compound; space group; functional; result
InNi4Sb; Cmcm; hybrid DFT (HSE06); calculated band gap 0.0 eV
Ca6Ag5Ge; Cmmm; DFT (r2SCAN); "interband ε2 (3 eV) 4.7; interband ε2 (5 eV) 3.7"